crystal	system	theory	remark	result
isolated system of one neutral lutetium atom and one neutral thallium atom	lowest state found, impact parameter b = 0, vs. E_cm	scalar-relativistic PBE0	not checked against measurements; lacks spin-orbit coupling, which matters here	minimum internuclear distance at a collision energy of 1 eV 2.241 Å; minimum internuclear distance at a collision energy of 3 eV 2.097 Å; minimum internuclear distance at a collision energy of 10 eV 1.848 Å; minimum internuclear distance at a collision energy of 30 eV 1.573 Å; minimum internuclear distance at a collision energy of 100 eV 1.268 Å
an isolated pair of neutral B and Sb atoms	lowest electronic state found, head-on collision, by centre-of-mass energy	scalar-relativistic Hartree-Fock	not checked against measurements	minimum internuclear distance at a collision energy of 1 eV 1.717 Å; minimum internuclear distance at a collision energy of 3 eV 1.607 Å; minimum internuclear distance at a collision energy of 10 eV 1.391 Å; minimum internuclear distance at a collision energy of 30 eV 1.132 Å; minimum internuclear distance at a collision energy of 100 eV 0.841 Å; minimum internuclear distance at a collision energy of 300 eV 0.618 Å